Simulation summary

| compound | space group | method | V/N [Å3/atom] |
|---|---|---|---|
| Ag2Au2SnPbO4 | No. 5 | TM | 16.6 |
| Cd2SSe | I-42d | r2SCAN | 27.1 |